- a free-standing (001) film of 6 cation layers cut from polar orthorhombic (Pca21) HfO2, polar axis c, with 4 H2O taken up on each face per 26 Å² cell, faces named by its polarization as cut: PBEsol on r2SCAN+rVV10 geometries (remark: not checked against measurements; the film left that phase as it relaxed, and what it became depends on the search; some molecules are loosely bound and turn easily; sensitive to the arrangement of H) vacuum-level shift on going from the negatively to the positively polarised face -0.63 eV